At the HSE06 level, a pair made of a substitutional fluorine impurity at the oxygen site and a substitutional yttrium impurity at the hafnium site in o-hafnium(IV) oxide (Pca2$_1$, orthorhombic) (charge -1, spin 1/2, on the O site with 3 Hf at a mean 2.10 Å, about C1 symmetry, nucleus: Hf with 7 O at 2.04 to 2.27 Å, 5.75 Å from the atom with the most spin) (remark: this charge is never the stable one; the electron may be partly the host's own) shows a net spin on the atom (in its Voronoi cell) of 0.004 electrons and a net d spin on the atom (in its PAW sphere) of 0.003 electrons.

According to HSE06, a pair made of a substitutional carbon impurity at the oxygen site and a substitutional chlorine impurity at the oxygen site in monoclinic zirconium(IV) oxide (P2$_1$/c, monoclinic) (charge -2, spin 1/2, on the O site with 4 Zr at a mean 2.21 Å and the O site with 3 Zr at a mean 2.09 Å, about C1 symmetry, nucleus: Zr with 7 O at 2.02 to 2.31 Å, 3.27 Å from the atom with the most spin) has a net spin on the atom (in its Voronoi cell) of 0.020 electrons, a net s spin on the atom (in its PAW sphere) of 0.001 electrons and a net d spin on the atom (in its PAW sphere) of 0.013 electrons.

At the r²SCAN on HSE06 geometries level, a pair made of a substitutional gallium impurity at the hafnium site and a substitutional lanthanum impurity at the zirconium site in hafnium zirconate (Pc, monoclinic) (polar orthorhombic phase, Hf and Zr in alternate (001) planes, charge -1, spin 1/2, about C1 symmetry, nucleus: Hf with 7 O at 2.02 to 2.31 Å, 2.12 Å from the atom with the most spin) (remark: this charge is never the stable one) shows a net spin on the atom (in its Voronoi cell) of -0.003 electrons.

At the PBEsol on HSE06 geometries level, a pair made of a substitutional chlorine impurity at the carbon site and an interstitial fluorine atom in 4H-carborundum (4H polytype, charge +1, spin 1/2, on the hexagonal site of C, about C1 symmetry, nucleus: Si with 4 C at 1.88 to 1.90 Å and 1 Si at 2.63 Å, 2.63 Å from the atom with the most spin) shows a net spin on the atom (in its Voronoi cell) of 0.045 electrons.

According to DD-PBE0 on HSE06 geometries, a pair made of a substitutional gold atom and an interstitial vanadium atom in diamond cubic elemental silicon (charge 0, spin 1, about C3v symmetry, nucleus: Si with 4 Si at 2.36 to 2.42 Å and 1 V at 2.74 Å, 2.74 Å from the atom with the most spin, mean of 3 alike) has a net spin on the atom (in its Voronoi cell) of 0.073 electrons.

According to r²SCAN on HSE06 geometries, a pair made of a substitutional carbon impurity at the nitrogen site and a substitutional oxygen impurity at the nitrogen site in 2H-aluminium nitride (charge +1, spin 1/2, about C1 symmetry, nucleus: O with 4 Al at 1.93 to 1.96 Å, part of the defect, 3.13 Å from the atom with the most spin) has a net spin on the atom (in its Voronoi cell) of -0.002 electrons.

According to HSE06, Pt on Ga's site in zinc-blende GaAs (F-43m) (charge 0, spin 3/2, about Td symmetry, nucleus: Ga with 4 As at 2.45 Å, 6.94 Å from the atom with the most spin, mean of 12 alike) (remark: the ground state is unsure) has a net spin on the atom (in its Voronoi cell) of 0.000 electrons and a net p spin on the atom (in its PAW sphere) of -0.001 electrons.

According to r²SCAN on HSE06 geometries, a pair made of a substitutional nitrogen impurity at the oxygen site and a substitutional titanium impurity at the magnesium site in cubic magnesium monoxide (Fm$\bar{3}$m, cubic) (charge +2, spin 1/2, about C2v symmetry, nucleus: Ti with 5 O at 1.98 to 2.01 Å and 1 N at 2.00 Å, part of the defect, 2.0 Å from the atom with the most spin) has a net spin on the atom (in its Voronoi cell) of -0.023 electrons.

According to PBEsol on HSE06 geometries, Cr on Al's site in alpha-Al2O3 (R-3c) (charge +1, spin 1, about C1 symmetry, nucleus: Al with 6 O at 1.83 to 2.02 Å, 2.83 Å from the atom with the most spin) has a net spin on the atom (in its Voronoi cell) of 0.002 electrons.

According to HSE06, a pair made of a substitutional aluminum impurity at the lanthanum site and a substitutional zirconium impurity at the lanthanum site in hexagonal lanthanum sesquioxide (charge 0, spin 1/2, about Cs symmetry, nucleus: Zr with 5 O at 2.05 to 2.34 Å and 1 Al at 3.12 Å, part of the defect and with the most spin) (remark: this charge is never the stable one) has a net spin on the atom (in its Voronoi cell) of 0.467 electrons, a net s spin on the atom (in its PAW sphere) of 0.053 electrons, a net d spin on the atom (in its PAW sphere) of 0.261 electrons and a net f spin on the atom (in its PAW sphere) of 0.001 electrons.

According to DD-PBE0 on HSE06 geometries, a pair made of a substitutional cadmium impurity at the gallium site and a substitutional manganese impurity at the gallium site in wurtzite gallium mononitride (P6$_3$mc, hexagonal) (charge 0, spin 3/2, about Cs symmetry, nucleus: Mn with 4 N at 1.79 to 1.94 Å, part of the defect and with the most spin) has a net spin on the atom (in its Voronoi cell) of 2.972 electrons.

According to r²SCAN on HSE06 geometries, a pair made of a substitutional oxygen impurity at the phosphorus site and a substitutional sulfur impurity at the phosphorus site in zinc-blende indium monophosphide (F$\bar{4}$3m, cubic) (charge +1, spin 1/2, about Cs symmetry, nucleus: In with 1 O at 2.31 Å and 3 P at 2.56 to 2.58 Å, 3.73 Å from the atom with the most spin) (remark: this charge is never the stable one) has a net spin on the atom (in its Voronoi cell) of 0.055 electrons.